Computed values

1. tetragonal AmNTe [P4/nmm, tetragonal]: HSE06+D3(BJ) net spin moment 1.43 Bohr magnetons per atom
2. rhombohedral NaHoS₂ [R-3m, rhombohedral]: DFT-PBEsol (remark: not the ground state) maximum local spin moment 3.820 μB